Simulation summary

1. fluorine loss from adsorbed SiF3N(CH3)2 (SiF3N(CH3)2* → SiF2N(CH3)2* + F*) on the Si/Ti-terminated C54-TiSi2(131) slab with bulk axes a < b < c: optB88-vdW//rev-vdW-DF2 (remark: not checked against measurements) reaction energy at infinite separation of the adsorbed species -1.44 eV
2. rutile SnO2 [P42/mnm], antimony–vacancy defect pair (Sb_Sn–Vac_Sn), charge -2, spin 1/2, about C1 symmetry, nucleus: Sn with 6 O at 1.93 to 2.12 Å, 2.09 Å from the atom with the most spin: r2SCAN on HSE06 geometries (remark: not fully relaxed; the isotropic part lacks core polarization) ¹¹⁹Sn isotropic hyperfine parameter 178 MHz, anisotropic ¹¹⁹Sn hyperfine coupling constant b (A∥ = a + 2b) 6.13 MHz
3. thermal ALD of Ru on Ru(10-15) from Ru(chd)(CO)3, then N2H4, doses: 10 Pa for 2 s then 100 Pa for 10 s, with 5 s purges, chd: 1,3-cyclohexadiene: a mean-field microkinetic model on RPBE//rev-vdW-DF2 (worse than guessing on published processes) (remark: this model missed its lab check; every site acts as a step edge in the model; the precursor already loosens a ligand as it lands; the model has no sink for the precursor's carbon, so any that stays limits growth; self-limited growth; growth that counts as self-limited may still rise with the dose) net Ru gain per ALD cycle at a substrate temperature of 300 °C 16 atoms/nm²
4. interstitial Si near the interface of SiO2 on Si3N4, 6.6 Å into the amorphous Si3N4 from interface 2, bonded to 4 N at charge +4, bonded to 1 H + 2 N + 1 Si at charge -2: HSE06 hybrid DFT (remark: one site in one model; includes a wider rearrangement of the stack; the defect moves or rebonds away from this site; not converged with the cell's size; its depth differs with its charge; this method missed its lab check) (0/-2) charge transition level above the a-Si3N4 VBM 3.31 eV, separation between the amorphous Si3N4 conduction-band edge and the 0/-2 trap level, EC − Et 1.14 eV, (0/-2) charge transition level above the a-SiO2 VBM 5.65 eV, separation between the amorphous SiO2 conduction-band edge and the 0/-2 trap level, EC − Et 1.83 eV
5. the reaction AlClI2* → AlI2* + Cl* on Al-terminated NiAl(100): rev-vdW-DF2 (remark: this method puts whole depositions too far uphill; an adsorbate has partly split) reaction energy at infinite separation of the adsorbed species -0.13 eV
6. bromine-doped 2H-MoS2 (P63/mmc) at a doping level of 5.8×10²⁰ atoms/cm³ (1.56% S-site substitution), bulk layered crystal, periodic array of neutral dopants, at the undoped r2SCAN+rVV10 lattice, site symmetry m: r2SCAN+rVV10 (remark: not checked against measurements; another form is close in energy, and other methods may prefer it) mean normal strain (εxx + εyy + εzz)/3 on freeing the cell 0.168 %, eigenstrain along the c axis 0.302 %, lattice strain perpendicular to the c axis upon cell relaxation 0.101 %, linear lattice strain per unit dopant concentration 2.92 Å^3, calculated strain-only band gap change ΔEg on doping 0.014 eV
7. alpha-Al2O3 [R-3c], Cl on O's site next to interstitial O, charge 0, spin 1/2, about C1 symmetry, nucleus: O with 4 Al at 1.82 to 2.02 Å, 3.95 Å from the atom with the most spin: r2SCAN on HSE06 geometries (remark: this charge is never the stable one; in a test radical the isotropic part was over 25% off the all-electron value) ¹⁷O isotropic hyperfine coupling constant -30.0 MHz, anisotropic part b of the ¹⁷O hyperfine interaction (A∥ = a_iso + 2b) -7.05 MHz
8. diamond (Fd-3m) with Ga on 0.781% of the C sites (1.4×10²¹ cm⁻³), periodic array of neutral dopants, at the undoped r2SCAN lattice, no spin-orbit coupling: HSE06 on r2SCAN geometries (remark: not checked against measurements; unreliable, as the coarse k-mesh may polarize the carriers falsely; its carriers are neither clearly free nor bound) CBM exchange splitting ΔEex (minority − majority) 0.009 eV
9. monoclinic ZrO2 [P21/c], Ge on Zr's site next to Ge on Zr's site, in its lowest form at each charge: r2SCAN meta-GGA (remark: not checked against measurements) minimum principal component of the elastic dipole tensor for q = 0 (positive = expansive) -18.8 eV, intermediate eigenvalue of the elastic dipole tensor in charge state 0 (positive for lattice expansion) -10.6 eV, maximum eigenvalue of the elastic dipole tensor Pij for q = 0 (positive = expansive) 3.2 eV
10. GaN, calcium–phosphorus defect pair (Ca_Ga–P_N), spin-polarized, total moment 0 μB at charge state +1 and 1 μB at charge state 0, not the lowest-energy structure but a metastable one at charge state 0: DD-r2SCAN (remark: a lower electronic state was found; one vibration describes it poorly; such values missed their lab check) Huang–Rhys factor for lattice relaxation after the charge-state change 0 → +1, evaluated in charge state +1 34, ħω_eff, charge state q = +1, along the +1/0 configuration coordinate 46 meV, Huang–Rhys factor for lattice relaxation after the charge-state change +1 → 0, evaluated in charge state 0 73, ħω_eff, charge state q = 0, along the +1/0 configuration coordinate 31 meV
11. MoN [Pnma], cadmium interstitial migration, setting with b shortest and a longest: optB86b-vdW on r2SCAN geometries (remark: not checked against measurements; the perfect host can distort, which makes this less sure) Em along [010] 2.60 eV, migration energy in the (001) plane 2.84 eV, activation energy for migration in three dimensions 2.84 eV, formation energy of the highest transition state for Cd migration, referenced to bulk Cd 13.50 eV, relative energy of the true interstitial configuration, referenced to the most stable configuration with the atom on a host site 2.00 eV, Em for the direct interstitial mechanism, solute never residing on a host site 1.08 eV
12. β-Si3N4(0001) surface terminated with 6.0 NH2 and 6.0 NH per nm², band of the antisymmetric Si-N stretch of N bonded to Hf and two Si (one mode per cell) at the reacting site before the step N-HfCl2(NH2)* + NH3 → N-HfCl(NH2)2* + HCl (earlier: HfCl4 binds at N-H and loses Cl as HCl, then NH3 replaces the grafted group's Cl with NH2, releasing HCl), cell area 1.5 nm²: DFT (PBEsol) (remark: not checked against measurements) IR intensity per cell from the dynamic dipole normal to the surface 37 km/mol
13. Zr adatom on bare RuAl(110): transition-state theory on RPBE with rev-vdW-DF2's prefactor (remark: the same calculation in r2SCAN+rVV10 missed its lab check on barriers) site-to-site jump frequency per path along the easiest direction at 25 °C 2.5e-06 s⁻¹, site-to-site jump frequency per path along the easiest direction at 100 °C 0.013 s⁻¹, site-to-site jump frequency per path along the easiest direction at 250 °C 230 s⁻¹, site-to-site jump frequency per path along the easiest direction at 400 °C 53000 s⁻¹
14. rock salt GaN with Be on 12.5% of the cation sites and Sn on 12.5% of the cation sites, stress-free, one quasi-random Ga36Be6Sn6N48 cell: r2SCAN+rVV10 ECN of Ga 5.5, average bond length lav of Ga 2.094 angstrom, ECN of Sn 5.9, average bond length lav of Sn 2.167 angstrom, ECN of Be 3.0, average bond length lav of Be 1.702 angstrom
15. rutile GeO2, gallium–antimony defect pair (Ga_Ge–Sb_Ge), q = 0: r2SCAN meta-GGA Bader effective charge of an individual Ge atom at a distance of 4.4 Å from the defect center 2.59 e
16. NiCp(NO) adsorbed on Ni/Si-terminated NiSi(111) precovered with 5.2 Cl per nm², surface cell area 1.16 nm²: RPBE//rev-vdW-DF2 (remark: the same calculation in rev-vdW-DF2 missed its lab check on clean surfaces; the layer rearranges into a higher form than its reference, and a lower one may exist; the search may have missed a lower arrangement of the layer) energy of adsorption (negative = exothermic) 0.42 eV, ΔE_ads relative to the clean surface (positive = weaker adsorption) 1.74 eV
17. anatase (TiO2), zinc-on-titanium substitution (Zn_Ti), total magnetization (μB): 1 for q = -1, 0 for q = -2: DD-r2SCAN (remark: one charge is never the lowest (negative U); the host also self-traps holes; such values missed their lab check) E_abs for hole photoemission to the valence band from q = -1 (vertical) 2.79 eV
18. the gas-phase protolysis HfI4 + CH3CH2OH → Hf(CH3CH2O)I3 + HI: PW6B95-D3(BJ)//ωB97X-D3(BJ) (remark: the same calculation in ωB97M-V missed its lab check on activation energies) enthalpy barrier at 298 K with respect to the free reactants on the singlet potential energy surface -0.7 kJ mol⁻¹
19. lone zirconium atom on a free-standing one-layer 1H-MoTe2 membrane with one vacant Te column (two Te atoms missing), saddle-point geometry for through-sheet diffusion: r2SCAN+rVV10 distance from the sheet's mid-plane 1.42 angstrom, net Bader charge of Zr 1.26 e, site-projected moment of Zr (Hirshfeld scheme) 0.17 Bohr magnetons, total magnetization 0.0 Bohr magnetons, d_min(Zr–Mo) 2.70 angstrom, d_min(Zr–Te) 2.96 angstrom
20. self-trapped holes (a peroxide at charge +2) in amorphous Ga-Zn oxide (Ga:Zn = 1:5), on atoms within a few Å of a VBM O site, originally bonded to Zn at 1.90, 1.98, 1.98 and 2.01 Å, EF at the CBM, relative to the perfect film: HISS (remark: a learned potential made the glass; not checked against measurements, and a related check on crystals missed; a single hole may be bound too weakly; one site in one model; includes a lasting rearrangement of the glass) E_f (q = +1) 2.73 eV
21. W [Im-3m], hafnium atoms randomly occupying tungsten lattice sites, 12.0 defects per 100 lattice sites: LDA on PBEsol geometries electronic density of states at the Fermi energy, N(EF) 0.40 states/(eV atom)
22. a parallel bilayer of CdBr2 in AbC AbC stacking, sites lettered from the bottom, anions in capitals: optB86b-vdW (remark: not checked against measurements) rigid-layer shear mode frequency 13.4 1/cm, rigid-layer LBM frequency 25.8 1/cm
23. AlN, ruthenium-on-aluminum substitution (Ru_Al), charge -1, spin 1, about C3v symmetry, nucleus: Al with 4 N at 1.82 to 1.90 Å, 3.15 Å from the atom with the most spin, mean of 6 alike: PBEsol on HSE06 geometries (remark: the ground state is unsure) quadrupole coupling constant CQ(²⁷Al) -5.28 MHz, Voronoi spin population of the atom 0.025 electrons
24. MgO, boron–vacancy defect pair (B_Mg–Vac_Mg), charge -1, Cs symmetry, local vibrational mode: the 4th highest of 4: r2SCAN meta-GGA (remark: its lab check passed, but had no case like this; may lie within the host's longitudinal optical band) change in harmonic wavenumber when the defect's boron-11 atom is replaced by boron-10 19.6 1/cm